Computed values

Sr-Mn-Pt-Ga compound Sr2MnPt4Ga3 (space group P-4m2) by r2SCAN → electrons per atom (filled shells, Ga 4p) 2.4, band centre from the Fermi level (filled shells, Ga 4p) -3.35 eV
ordered TaSe0.5S1.5 (space group P-6m2) by r²SCAN+rVV10 → states at Fermi level with spin-orbit coupling 0.61 per eV per atom
thallium zinc ruthenium chloride (TlZnRuCl6) (space group P312) by r²SCAN+rVV10 → mean Bader charge (Tl) 0.80 e, mean Bader charge (Zn) 1.21 e, mean Bader charge (Ru) 1.22 e, mean Bader charge (Cl) -0.54 e
AgYSeS (space group R-3m) by r²SCAN shifted to the HSE06 gap → refractive index at long wavelengths 2.66, electronic permittivity 7.08, refractive index at 589 nm 2.92, birefringence at long wavelengths 0.024, birefringence at 589 nm 0.039, onset of direct absorption at 1 per μm 2.53 eV
Y6C2AsSe3 (space group C2/m) by r2SCAN → wavelength (dip in reflectance) 410 nm, reflectance (dip in reflectance) 26 %
hafnium zirconium antimonide (HfZr2Sb3) (space group Cmcm), Mössbauer signal from 121Sb nuclei by r2SCAN → mean isomer shift against InSb 1.11 mm/s
Ag-Au-Sn compound Ag14AuSn (space group Amm2) by r2SCAN → plasma frequency 6.27 eV, rms Fermi velocity 9.71 ×10⁵ m/s, resistivity times mean free path 13.3 ×10⁻¹⁶ Ω m², lowest plasma frequency 6.05 eV, highest plasma frequency 6.49 eV, resistivity times mean free path along best axis 12.5 ×10⁻¹⁶ Ω m²
C32H28N2S4 (space group P-1) by HSE06 → calculated band gap 3.70 eV